C (Fd-3m), S on C's site next to S on C's site
functional: HSE06 hybrid DFT
remark: shallow levels aren't counted
lowest stable charge: -2 e

Sr₂MgMoO₆ (strontium magnesium molybdate) (I4/m), La atom occupying a Sr lattice site (LaSr), in the growth that favours it most
functional: r²SCAN with HSE06 band edges
remark: further charges may be stable; Its formation energy is below zero at every Fermi level, so either the crystal takes up this defect in bulk, or a competing phase that would limit it isn't listed
formation energy with Fermi level in mid gap: -1.47 eV